With r²SCAN+rVV10, we obtain for a C atom (in C6H4N3; bonded to H and 2 C; one of 4 alike) of reacted benzotriazole (split into C6H4N3 (on Hf) and H (on O)) on bare m-HfO2(-111) surface (adsorbed at an areal density of 0.76/nm²) (remark: other products may be lower) a C–H bond length of 1.08 angstrom, a d_min(C–C) of 1.38 angstrom, an upper end of the C–C bond-length range of 1.40 angstrom and a height h above the top non-H atom of the adsorbate-free slab of 3.7 angstrom.
With PBEsol at r²SCAN's lattice, we obtain for a pair made of a C atom occupying a N lattice site and a H interstitial defect in wurtzite AlN (No. 186) (defect charge +1, Cs point symmetry) a d(C–H) at the defect of 1.119 angstrom.